First-principles data

Calculations on an O dopant on a N site (next to 4 Hf and 2 Zr) in HfZr3TiN5 (space group I4mm) (1 in 25) with HSE06 yield an energy of substitution of -1.04 eV.

With r²SCAN+D3(BJ), we obtain for an As dopant on a S site (site 4 of 4) in TaW3S8 (space group Imm2) (1 in 16) an energy of substitution of 2.33 eV.

With r²SCAN+rVV10+SOC, we obtain for a Sc dopant on a Hf site in HfRh3B (space group Pm-3m) (1 in 7) an energy of substitution of -0.21 eV.

Calculations on a Mn dopant on an In site (site 1 of 2) in cubic In2O3 (1 in 16) with r²SCAN+rVV10 yield an energy of substitution of -0.08 eV.

With r2SCAN, we obtain for a Pb dopant on an In site (site 1 of 2) in In2Al5As7 (space group R3m) (1 in 6) an energy of substitution of 1.68 eV.

Calculations on a H dopant on an O site (site 3 of 4) in Zn3Ta2O8 (space group C2/c) (1 in 16) with HSE06 (remark: doubtful: it includes the strain energy of another functional's geometry) yield an energy of substitution of 5.54 eV.

With optPBE-vdW, we obtain for a Pt dopant on a Fe site in FeAl6 (space group Cmcm) (1 in 4) (remark: doubtful: it includes the strain energy of another functional's geometry) an energy of substitution of -0.49 eV.

Calculations on a vanadium dopant on a Nb site in Nb2CSi (space group P6_3/mmc) (1 in 16) with r2SCAN yield an energy of substitution of 0.34 eV.